Calculated properties

We ran DFT (r2SCAN) on interstitial Ni in cubic Sc2O3 [Ia-3] (remark: a lower state may be missing) and found that its unpaired-spin count for q = +4 is 0.0, its unpaired-spin count for q = +3 is 1, its unpaired-spin count for q = +2 is 2, its unpaired-spin count for q = +1 is 1, its unpaired-spin count for q = 0 is 0.0 and its local magnetic moment on the Ni atom in charge state +3, within its PAW sphere is 0.81 μB.
We ran DFT (r2SCAN) on Pd replacing Ba in tetragonal TiBaO3 [No. 99] (remark: the perfect host is probably unstable at 0 K; the spin is unsure) and found that its unpaired-spin count for q = +2 is 0.0, its unpaired-spin count for q = +1 is 1, its unpaired-spin count for q = 0 is 0.0, its unpaired-spin count for q = -1 is 1, its unpaired-spin count for q = -2 is 0.0 and its local magnetic moment on the Pd atom in charge state +1, within its PAW sphere is 0.54 μB.
When interstitial N in Al3GaP4 [No. 215] (an ordered alloy) is calculated with DFT (r2SCAN) (remark: the spin is unsure; a lower state may be missing), the unpaired-spin count for q = +2 is 1, the unpaired-spin count for q = 0 is 1, the unpaired-spin count for q = -1 is 0.0, the local magnetic moment on the N atom in charge state +2, within its PAW sphere is 0.26 μB and the local magnetic moment on the N atom in charge state 0, within its PAW sphere is 0.09 μB.
We ran DFT (r2SCAN) on Cr replacing Ga in luzonite AlGa3As4 (an ordered alloy) and found that its unpaired-spin count for q = +1 is 2, its unpaired-spin count for q = 0 is 3, its unpaired-spin count for q = -1 is 4, its unpaired-spin count for q = -2 is 5, its local magnetic moment on the Cr atom in charge state +1, within its PAW sphere is 2.60 μB and its local magnetic moment on the Cr atom in charge state 0, within its PAW sphere is 2.91 μB.